At the HSE06+D3 level, ordered CdSe0.75S0.25 in No. 31 shows a volume per atom of 27 Å^3/atom. At the DD-RSH-CAM with spin-orbit coupling level, Hf1 O1 S1 in No. 198 shows a calculated bandgap difference (lowest direct − fundamental, DD-RSH-CAM) of 0.79 eV. According to r2SCAN+rVV10, Cu1 K1 O1 in No. 139 has an incompressibility of 38 GPa. At the r2SCAN+rVV10 level, Sb2 Sn2 Te5 in No. 164 shows a G-modulus of 24 GPa and a Young's modulus E of 58 GPa. At the r2SCAN+rVV10 level, C4 Nb1 U3 in No. 13 shows an E_f of -0.4 eV atom⁻¹. According to HSE06 hybrid DFT, the neutral O vacancy (VO) in O3 Si1 Sr1 in No. 221 (O-rich) has a formation enthalpy of 6.1 eV. According to r2SCAN meta-GGA, Cu1 Fe1 Sn1 in No. 129 has a calculated band gap of 0.0 eV. According to the study of adsorption in HSE06+D4 (starting from r2SCAN+rVV10's structures), the (010) surface of Bi4Se3S3 in Pmc21 (remark: at this coverage) has a ΔE_H* (HSE06+D4) of 0.64 eV. At the HSE06 hybrid DFT level, ordered In0.875Al0.125P in No. 216 shows an E_f of -0.4 eV atom⁻¹. According to r2SCAN meta-GGA, La3Zn2Ga9 in Immm has an incompressibility of 73 GPa. According to r2SCAN meta-GGA, the (100) surface of FeGa4Al in I4/mcm has a vacuum work function of 4.2 eV. At the r2SCAN+U level, La11 O26 V4 in No. 1 (remark: the magnetic order is undecided) shows a largest atomic magnetic moment of 0.70 Bohr magnetons, a saturation magnetization of 0.02 T and a lowest energy among non-FM spin configurations, referenced to FM of 0.0 meV per magnetic atom. According to GW (G0W0@r2SCAN), Mg1 O4 Se1 in No. 63 (start: r²SCAN) has a calculated band gap of 7.0 eV. At the the study of adsorption in HSE06+D4 (starting from r2SCAN+rVV10's structures) level, the (10-14) surface of Sb4Te2S in R-3m shows a HSE06-D4 adsorption energy of CO of -0.15 eV. According to r2SCAN with the RPA's correction, Ge1 Mn2 V1 in No. 225 has a RPA-corrected average energy of a set of vacancies of 0.82 eV. According to r2SCAN meta-GGA, Ba1 Ga1 O7 Sc1 Zn3 in No. 186 has a volume per atom of 13 Å^3/atom.